Simulation summary

Calculations on SrMoNiP2(100) [I-4m2, tetragonal] (d_slab = 7.8 Å) with HISS (remark: doubtful: it includes the strain energy of another functional's geometry) yield a surface formation energy of 1.4 J/m2.